Simulation summary

Sr$_{16}$Cu$_7$MoO$_{28}$ (P1) / r2SCAN+U / ρ 5.32 g/cm^3 / E$_{compound}$ − E$_{competing}$ phases 44 meV per atom